r²SCAN run on amorphous InGaZnO4 (cooled at 3 K/ps), O atom (bonded to 2 Ga and 2 Zn at 1.91 to 2.19 Å), defect-free, quenched sample 3 (remark: such values missed their lab check; a learned potential made the glass) finished: NQCC C_Q for ¹⁷O = -3.24 MHz, electric field gradient asymmetry parameter = 0.51